Computed values

| Formula | Symmetry | Case | Method | Remark | Result |
|---|---|---|---|---|---|
| C₁₀H₅ClF₂P₂OS | #2 | - | r2SCAN+D3(BJ) | doubtful | reciprocal of the direction-averaged inverse hole effective mass 3.116 m₀ |
| pyrochlore-type In₂Si₂O₇ | - | +1% biaxial strain in the (001) plane | r2SCAN meta-GGA | doubtful | reciprocal of the direction-averaged inverse hole effective mass 1.615 m₀ |
| AuC₆F₅ | #63 | - | r2SCAN+D3(BJ) | doubtful | reciprocal of the direction-averaged inverse hole effective mass 0.736 m₀ |
| tetragonal CaTiO₃ | #140 | -2.25% uniaxial strain along [001] | SCAN | - | reciprocal of the direction-averaged inverse hole effective mass 1.883 m₀; energy relative to the unstrained structure 6.857 meV per atom; uniaxial stress (tension positive) -8.192 GPa |
| SnO | #64 | at 6 GPa | rev-vdW-DF2 | - | reciprocal of the direction-averaged inverse hole effective mass 0.887 m₀ |
| SrB₂PtO₆ | #148 | -2.4% biaxial strain in the (0001) plane | TASK | - | reciprocal of the direction-averaged inverse hole effective mass 2.504 m₀ |
| CdSiO₃ | #14 | +2% uniaxial strain along [010] | PBEsol+D3 | doubtful | reciprocal of the direction-averaged inverse hole effective mass 2.931 m₀ |
| fergusonite LuTaO₄ | #15 | +1% biaxial strain in the (001) plane, other dimensions held | DFT (PBEsol) | - | reciprocal of the direction-averaged inverse hole effective mass 1.781 m₀; energy relative to the unstrained structure 2.319 meV per atom; mean in-plane normal stress in the tension-positive convention 3.592 GPa |
| ScB₄N₅ | #82 | - | r2SCAN meta-GGA | - | reciprocal of the direction-averaged inverse hole effective mass 1.578 m₀; G_VRH 150.8 GPa; VRH-averaged elastic modulus E 387.6 GPa; elastic constant C11 465.6 GPa; elastic constant C12 210.8 GPa |
| CsAu₂Br₃ | #63 | - | DFT-LDA | - | reciprocal of the direction-averaged inverse hole effective mass 0.896 m₀ |
| PbCd₂Te₃ | #156 | - | GLLB-SC | doubtful | reciprocal of the direction-averaged inverse hole effective mass 0.735 m₀ |
| SrMg4O5 | C2/m | +3% biaxial strain in the (001) plane | r2SCAN meta-GGA | - | reciprocal of the direction-averaged inverse hole effective mass 0.942 m₀; energy relative to the unstrained structure 12.95 meV per atom; mean in-plane normal stress in the tension-positive convention 5.878 GPa |
| Sn₂Nb₂O₇ | #12 | - | LAK | - | reciprocal of the direction-averaged inverse hole effective mass 0.732 m₀ |
| bcc Ar | Im-3m | - | HSE06+D3 | doubtful | reciprocal of the direction-averaged inverse hole effective mass 3.514 m₀ |
| C8H12S4 | P-1 | at 4.5 GPa | mBEEF | - | reciprocal of the direction-averaged inverse hole effective mass 2.075 m₀ |
| MgHg₄Zn₂S₇ | #44 | - | r2SCAN meta-GGA | - | reciprocal of the direction-averaged inverse hole effective mass 0.277 m₀ |